Simulation summary

With rev-vdW-DF2//r²SCAN+rVV10, we obtain for the reaction 1/2 O2(g) → O(surface) on Al(111) surface carrying 3.6 adsorbed oxygen atoms per nm², with no termination before adsorption (0.83 nm² slab cell) (remark: r2SCAN+rVV10 missed its lab check) a mean reaction energy between zero coverage and this coverage of -4.59 eV and an average ΔE of reaction over the coverage range from 1.2 per nm² to the present coverage of -4.69 eV. With r²SCAN, we obtain for a Cu atom occupying a Ga lattice site (Cu_Ga) in GaN (total spin moment of 1 μB in the -1 charge state and 0 μB in the -2 charge state) (remark: such values missed their lab check) a relaxation energy in charge state -1, from the equilibrium geometry of charge state -2 of 0.41 eV, a mean number of phonons emitted (Huang–Rhys factor) on relaxing in charge state -1 from the charge -2 geometry of 7.7, a 1D effective phonon energy ħΩ, charge -1, -1/-2 CCD of 44 meV, a relaxation energy in charge state -2, from the equilibrium geometry of charge state -1 of 0.39 eV, a mean number of phonons emitted (Huang–Rhys factor) on relaxing in charge state -2 from the charge -1 geometry of 7.4 and a 1D effective phonon energy ħΩ, charge -2, -1/-2 CCD of 41 meV. Calculations on an N atom (in C7H18NSi, which has no bond to the surface; bonded to H, 2 C and Si; donating an H bond to O) of reacted trimethyl(pyrrolidino)silane (turned into C7H18NSi (with H from the slab, with no bond to the surface)) on am-SiO2 with a surface OH concentration of 4.1 per nm² (adsorbate coverage of 0.69 per nm²) with PBEsol ΔSCF on r²SCAN+rVV10 geometries (remark: not checked against measurements; one small patch, and a learned potential made the glass; the surface is metastable, as it has a lower form; other products may be lower) yield a core-level N 1s binding-energy shift (relative to N bonded to 2 C and Si in gaseous SiMe3(NC4H8)) of 2.32 eV. Calculations on polar orthorhombic (Pca21) Hf0.5Zr0.5O2 with Sc on 6.25% of the cation sites and compensating vacancies on 1.56% of the O sites (epitaxial constraint: polar phase (111), biaxial strain -1%, orientation of lowest energy for this phase, 1 SQS, Hf15Zr15Sc2O63) with GGA-PBEsol (remark: not checked against measurements) yield an energy above the polar Pca2_1 film of -0.6 meV per formula unit. With transition-state theory on rev-vdW-DF2//r²SCAN+rVV10, we obtain for the reaction HfI4 → HfI3* + I* at a full inhibitor layer of 3-hexyne (bound by hexyne → C6H9* + ½ H2; 2.7 per nm²) on Cu (111), bare (1.48 nm² supercell, gas pressure 10 Pa) (remark: not checked against measurements; the inhibitors move aside, over an unknown barrier; with estimated vibrations) an Arrhenius activation energy at 250 °C, relative to the adsorbed state of 0.29 eV, a lg(k/s⁻¹) for the reaction starting from the adsorbed state, 250 °C of 10.3, a log10 kr (reverse reaction, kr in s⁻¹) at 250 °C of 11.4 and a log₁₀ of the forward reaction rate per surface site (s⁻¹) at 250 °C, back reaction ignored of 3.9. Calculations on MoCl2(a) → MoCl(a) + Cl(a) on the Mo(110) surface with a preadsorbed chlorine density of 7.1 atoms/nm² (slab cell with a surface area of 1.12 nm²) with rev-vdW-DF2 (remark: this method missed its lab check on clean surfaces' barriers; the saddle has no imaginary mode on a rigid slab; the layer rearranges into a higher form than its reference, and a lower one may exist) yield a transition-state destabilisation relative to the clean surface, both energies referenced to the gas (positive = less stable) of 2.04 eV. With GGA-PBEsol, we obtain for substitutional Si at the Al site of the Σ5 (210)[001] symmetric tilt grain boundary in CsCl-type RuAl (solute concentration at the boundary of 1 atom/1.19 nm²) (remark: not checked against measurements) a segregation energy at the most stable site, relative to a substitutional site in bulk RuAl (negative = favorable segregation) of -0.33 eV. With transition-state theory on HSE06-D3(BJ)//r²SCAN+rVV10, we obtain for the reaction Hf(NEtMe)4 → Hf(NEtMe)3* + NEtMe* (opening one of the surface's Si-Si bonds; Hf(NEtMe)4 = tetrakis(ethylmethylamido)hafnium) on H-passivated Si(100)-2×1 with each dimer atom bonded to one H (1.18 nm² supercell, gas pressure 10 Pa) (remark: r2SCAN+rVV10 missed its lab check on sticking probabilities; crowded by its periodic images; the product can fall back, so it assumes a further step that takes 1 s; with estimated vibrations) a log10 of the net rate per site in s⁻¹ at 150 °C, for this reaction in the absence of competing ones of -11.2, a log10 of the net rate per site in s⁻¹ at 250 °C, for this reaction in the absence of competing ones of -12.1, a log10 of the net rate per site in s⁻¹ at 350 °C, for this reaction in the absence of competing ones of -12.7 and a log10 of the net rate per site in s⁻¹ at 450 °C, for this reaction in the absence of competing ones of -13.2. Calculations on an O vacancy in amorphous InGaZnO4 (168-atom sample no. 4) with r²SCAN (remark: a learned potential made the glass; not checked against measurements) yield a ⟨E⟩ over all locally relaxed O sites minus E of the most stable configuration found, charge state +2 of 1.64 eV and an energy standard deviation over every O site, q = +2, local relaxation only of 0.73 eV. With ωB97M-V//ωB97X-D3(BJ), we obtain for gaseous ZrCp(OH)3 (name: (cyclopentadienyl)trihydroxozirconium) an energy of the relaxed cation relative to the cation at the neutral geometry of -0.81 eV. Calculations on interstitial F (F_i) in ZnO with r²SCAN yield a Bader charge of the F atom in charge state -1 of -0.81 e. With transition-state theory on ωB97M-V//r²SCAN+rVV10, we obtain for the reaction O-H* + HfCl4 → O-HfCl3* + HCl at a full inhibitor layer of butylphosphonic acid (bound by BuPO3H2 + OH* → PC4H10O3* + H2O; 4.5 per nm²) on hydroxylated m-ZrO2(-111) with 4.5 bridging OH/nm² (1.33 nm² supercell, gas pressure 10 Pa) (remark: not checked against measurements; from a constrained structure, not a true saddle; the final products' energy is unknown; the reference layer relaxed to a lower form; with estimated vibrations) a log10 of the net rate per site in s⁻¹ at 150 °C, for this reaction in the absence of competing ones of -45.3, a log10 of the net rate per site in s⁻¹ at 250 °C, for this reaction in the absence of competing ones of -34.2 and a log10 of the net rate per site in s⁻¹ at 350 °C, for this reaction in the absence of competing ones of -27.1.